Simulation summary

| Formula | Symmetry | System | Theory | Remark | Result | experimental value |
|---|---|---|---|---|---|---|
| single Ru adatom on Co(0001) with Sb in a quarter of its top layer | - | - | RPBE | the same calculation in r2SCAN+rVV10 missed its lab check on metal adatoms; the added element's arrangement is assumed; one such structure, met by chance | E_ads relative to the isolated atom, incorporated or surface-restructured configuration -5.521 eV | - |
| the aqueous oxidation of the Ge-Ge bond of Ge(OH)3-GeH3 (a cluster model of germanium) by H2O2 | - | 3 further explicit waters, etchant at 1 mol/L, an alternative to the lowest path found, multistep oxidation | ωB97M-V/C-PCM//B3LYP-D4 | this method missed its lab check; probably too high, as this functional overestimates saddles with a long O-O bond; ωB97M-V's barriers for Ge and SiGe are far above those from measured etch rates | effective activation Gibbs energy at 25 °C (maximum rise above the lowest preceding minimum, reactants included) 139.4 kJ/mol | - |
| fluorine-passivated α-Al2O3(0001) with 10.2 fluorine atoms per nm² | - | reaction Al* + 3 F* + H2(g) → Al vacancy + AlHF2(g) + HF(g) at a top Al atom (originally bonded to 3 F and 3 O), reconstructed surface, 1.37 nm² cell | r2SCAN+rVV10 | this method missed its lab check on which materials etch; the starting site has a lower form; the surface has many rebuilt forms, and lower ones may exist | overall reaction energy per atom removed 6.35 eV | - |
| gas-phase reaction Ru(allyl)2(CO)2 + H2 → Ru(allyl)H(CO)2 + propene | - | - | PBE0-D3(BJ) | - | absolute value of the TS imaginary frequency 941 1/cm; breaking H-H bond length in the transition state 1.063 angstrom; breaking Ru-C bond length in the transition state 2.286 angstrom; forming C-H bond length in the transition state 1.579 angstrom; forming Ru-H bond length in the transition state 1.675 angstrom | - |
| gas-phase reaction Al(CH3CH2CH2CH2)(CH3)2 → Al(CH3CH2CH2CH2)(CH3) + CH3 | - | - | PBE0-D3(BJ) | not checked against measurements | reaction enthalpy at 298 K 332.6 kJ/mol; reaction entropy at 298 K and 1 bar 154 J/(mol K) | - |
| dissociative attachment process e + SiH2F → F⁻ + SiH2 in the gas phase | - | - | r2SCAN-D4//ωB97X-D3(BJ) | not checked against measurements | minimum energy thermochemically required for the reaction at 0 K 2.38 eV | - |
| the aqueous cleavage of the Si-Ge bond of Si(GeH3)(OH)2-GeH3 (a cluster model of SiGe) by F⁻ with NH4⁺ | - | 3 further explicit waters, etchant at 1 mol/L, its parts already together, associative path | ωB97M-V/SMD//B3LYP-D4 | this method missed its lab check | electronic energy of the product complex relative to the isolated reactants -133.2 kJ/mol | - |
| cubic GaP | - | Sn_P center, in the q = -1 charge state | HSE06 (partly with r2SCAN force constants) + T-matrix | not checked against measurements; the defect's scattering is probably a little low; a weak resonance can come from the cell's size | ν_res for phonon scattering 2.2 THz | - |
| Ru | P6_3/mmc | C in an interstitial site at the coherent twin boundary with (10-11) twin plane | RPBE on r2SCAN geometries | not checked against measurements | E_seg at the most favorable fault site, negative for attraction to the fault -0.356 eV | - |
| Al(CH3CH(CH2)CH3)2(acetylacetonate) adsorbed on RhAl(110) with mixed Al–Rh termination | - | acac: acetylacetonate | optB88-vdW//rev-vdW-DF2 | the same calculation in rev-vdW-DF2 missed its lab check on binding energies | harmonic Gibbs free energy of adsorption at 10 Pa and 200 °C -0.19 eV; harmonic Gibbs free energy of adsorption at 10 Pa and 300 °C 0.17 eV; harmonic Gibbs free energy of adsorption at 10 Pa and 400 °C 0.52 eV | - |
| free pair of neutral nitrogen and silicon atoms | - | lowest-energy electronic state found | scalar-relativistic r2SCAN | the basis may hold a barely bound electron too tightly | relative energy E_rel of the second-lowest vs. the lowest electronic configuration found at 0.15 Å 0.19 eV | - |
| Ta,N-codoped polar orthorhombic ZrO2 (Pca2₁) with Ta on 3.12% of cation sites and N on 1.56% of anion sites | - | 0 GPa, Zr31TaO63N quasirandom supercell, single configuration, single domain, 1-axis on the long axis, 3-axis on the polarization vector as defined from cubic fluorite | DFT-LDA | not checked against measurements | elastic stiffness coefficient c11 (Voigt notation) 405 GPa; elastic stiffness coefficient c22 (Voigt notation) 396 GPa; elastic stiffness coefficient c33 (Voigt notation) 379 GPa; elastic stiffness coefficient c23 (Voigt notation) 135 GPa; elastic stiffness coefficient c13 (Voigt notation) 129 GPa; elastic stiffness coefficient c12 (Voigt notation) 166 GPa | - |
| the gas-phase dissociative ionization e⁻ + Pt(CO)3 → Pt(CO)2⁺ + CO + 2 e⁻ | - | - | ωB97M-V//ωB97X-D3(BJ) | not checked against measurements; far from the other functionals | minimum energy thermochemically required for the reaction at 0 K 9.62 eV | - |
| sodium ad-atom on a single freestanding sheet of 2H-phase WSe2 | - | - | HSE | - | most stable charge state for EF at midgap 1 e; maximum stable charge state 1 e; lower end of the range of stable charges 0.00 e | - |
| CH2CF2(ads) → CHCF2(ads) + H(ads) on the Ir(111) surface | - | - | harmonic transition-state theory on optB88-vdW//rev-vdW-DF2 | the same calculation in rev-vdW-DF2 missed its lab check on barriers | decadic logarithm of the forward rate coefficient in s⁻¹ at 200 °C 9.1; decadic logarithm of the forward rate coefficient in s⁻¹ at 300 °C 9.7; decadic logarithm of the forward rate coefficient in s⁻¹ at 400 °C 10.2; base-10 logarithm of the per-site reverse rate constant in s⁻¹ at 300 °C and unit coverages 8.3; common logarithm of the reaction probability per molecule striking the surface from the gas at 300 °C 0.0 | - |
| β-Si3N4 | - | O_i-P_Si pair, charge 0, spin 1/2, about Cs symmetry, nucleus: N with 2 Si at 1.72 Å, with the most spin | r2SCAN on HSE06 geometries | in a test radical the isotropic part was over 25% off the all-electron value | isotropic hyperfine parameter A_iso of ¹⁴N 46.6 MHz; axial part b of the ¹⁴N hyperfine interaction (A∥ = a_iso + 2b) 36.8 MHz | - |
| GaN | P63mc | slip by 1/3[-12-10] on (10-10), between atomic planes 1.82 Å apart, under 2% tensile biaxial strain in the plane | HSE06 on r2SCAN geometries | not checked against measurements | γ_usf, relaxed parallel as well as perpendicular to the slip plane 2660 mJ/m² | - |
| Cu adatom on Al-terminated D513 Cu2Al3(0001) | - | non-reconstructed surface | GGA-PBEsol | the same calculation in r2SCAN missed its lab check on pure metals' adatoms; no saddle was resolved above the path's highest minimum; the saddle point is unconfirmed; another, rearranged cut of this plane is lower; this ideal face wouldn't be stable in equilibrium | activation energy for migration 1.34 eV; sum of formation and migration energies for diffusion, stoichiometric composition at 300 °C 1.50 eV | - |
| AlN | P6_3mc | recoil event initiated on the aluminum sublattice, wurtzite-type, 192-atom supercell at 0 K, one trajectory with recoil energy 20.6 eV, recoil atom 4-fold coordinated by N, moving toward one bonding partner ~3° off their bond axis, 3° from head-on with a bonding partner, polar angle 108° from c, N atom 1.9 Å along the launch line and 0.1 Å off it | RPBE on r2SCAN geometries | not checked against measurements | highest potential energy of any trajectory frame, referenced to the ideal crystal 15.20 eV | - |
| Sr-doped, O-deficient tetragonal Hf0.5Zr0.5O2 (P42/nmc) with Sr on 9.38% of cation sites and compensating vacancies on 4.69% of O sites | - | no applied stress, one SQS realization with cell contents Zr15Hf14Sr3O61 | r2SCAN+rVV10 | the tetragonal cell is distorted, and is tetragonal only on average; the cell is held, and may deform if free; nearer to cubic than to tetragonal | effective IR-active phonon frequency 215 1/cm | - |
| Cu | Fm-3m | freestanding 1.07 nm thick membrane with (100) surface orientation, made, 6 atomic layers thick, top surface covered by an ordered fluorine overlayer at 7.8 atoms nm⁻² | PBEsol on rescaled r2SCAN geometries | - | density of states at the Fermi energy per conductor atom 0.219 states/(eV atom) | - |
| transition state of the gas-phase reaction Si(CH3)3(N(CH3)2) + Si(OH)3(Si(OH)3) → Si(CH3)3(Si(OH)3) + Si(OH)3(N(CH3)2) | - | singlet path; second reactant: a molecular model of an oxygen vacancy, which is an Si-Si bond; surface modeled: silica | ωB97X-D3(BJ) | - | absolute value of the imaginary frequency 25 1/cm; q_Hirshfeld (first reactant fragment) 0.25 e | - |
| amorphous In-Ga oxide (In:Ga = 1:1) | - | Ga atom (neighbours O at 1.89, 1.93, 1.95, 2.07 and 2.31 Å; H at 1.70 Å; nearest metal In at 3.21 Å; 1.7 Å from the defect) at interstitial H (charge -1; as H on metal; nearest metals Ga at 1.7 Å, In at 2.0 Å, Ga at 2.7 Å, In at 3.3 Å and In at 3.3 Å) | r²SCAN | not checked against measurements; a learned potential made the glass; usually not the lowest form at this charge; without the cell's charged background, about 0.2 eV higher per unit of positive charge; with the core hole its sign may differ | Ga 1s binding energy shift in the initial-state approximation, relative to the Ga mean in the pristine film -0.16 eV; initial-state Ga 1s core-level binding energy shift relative to the same atom in the defect-free structure -0.32 eV | - |
| SiCl2I2* ⟶ SiCl2I* + I* at the Ni-terminated (100) facet of δ-phase Ni2Si (lattice constants b < a < c) | - | - | RPBE//rev-vdW-DF2 | the barrier may be too low, as DFT didn't follow the whole path | barrier height from the adsorbed reactant to the transition state 0.38 eV; apparent activation energy relative to the gas-phase reactant -0.13 eV | - |
| nonpolar o-phase (Pbcn) HfO2 (111) film with 5 layers of metal ions and vacuum on both sides | - | indexed in a 4.9 × 5.7 × 5.2 Å basis, double-sided replacement of oxygen with NH, 2 per side per 48 Å² cell | r2SCAN on r2SCAN+rVV10 geometries | not checked against measurements | energy of the parent bulk crystal relative to the bulk monoclinic (P21/c) phase 92.7 meV per cation | - |
| YCu2Si2 | I4/mmm | r2SCAN-relaxed structure | GGA-PBEsol | - | mean Fermi velocity vF 8.11 ×10⁵ m/s | - |
| Ge-I | - | S_Ge center, spin-polarized, total moment 0 μB at charge state +2 and 1 μB at charge state +1 | HISS | this method missed its lab check | transition level ε(2+/+) measured from the VBM 0.50 eV; transition level ε(2+/+) measured down from the CBM 0.56 eV | Ge (Fd-3m): defect level below the conduction band 590 meV (for S, double donor, singly ionised state D+ (+/++), substitutional), defect level below the conduction band 280 meV (for S, double donor, neutral state D0 (0/+), substitutional) |
| amorphous In-Ga-Zn-O (In:Ga:Zn = 5:1:3) | - | In atom (neighbours O at 2.06, 2.13 and 2.17 Å; nearest metal Zn at 2.71 Å; 2.14 Å from the defect) with the most spin in its sphere at an O vacancy holding one H (charge 0; as H on metal; the missing O was bonded to 2 In, 1 Ga and 1 Zn; nearest metals Ga at 2.0 Å, In at 2.1 Å, In at 2.2 Å, Zn at 2.4 Å and In at 3.4 Å) | r²SCAN | not checked against measurements; a learned potential made the glass; this method's Ga and In couplings were 30 to 70% too small in two measured radicals; the isotropic part lacks core polarization; this form is never the stable one in HSE06 | isotropic ¹¹⁵In HFCC 5178 MHz; ¹¹⁵In HFCC (smallest-magnitude principal component) 5076 MHz; ¹¹⁵In hyperfine interaction along the principal axis of second-strongest coupling 5078 MHz; A_max(¹¹⁵In) (hyperfine principal value of largest magnitude) 5380 MHz | - |
| CH2NH(a) → CHNH(a) + H(a) on the Al-terminated (100) face of RuAl | - | - | r2SCAN+rVV10//rev-vdW-DF2 | the same calculation in rev-vdW-DF2 missed its lab check | barrier height from the adsorbed reactant to the transition state 0.68 eV; apparent activation energy relative to the gas-phase reactant -1.01 eV | - |
| the gas-phase dissociation IrI(CO)⁺ → IrI + CO⁺ | - | - | ωB97M-V//ωB97X-D3(BJ) | not checked against measurements | dissociation energy D_0 7.69 eV | - |
| amorphous InGaZnO4 of low density (4.75 g/cm³) | - | O atom (bonded to 1 Ga and 3 Zn at 1.85 to 2.18 Å), defect-free, quenched sample 3 | LAK on r2SCAN geometries | such values missed their lab check; a learned potential made the glass | ¹⁷O C_Q -3.06 MHz | - |
| amorphous Ga2O3 | - | O atom (bonded to 3 Ga at 1.83 to 1.90 Å) (the lower in coupling of 2 such), defect-free, quenched sample 4 | r²SCAN | such values missed their lab check; a learned potential made the glass | ¹⁷O C_Q 4.95 MHz; quadrupolar asymmetry 0.32 | - |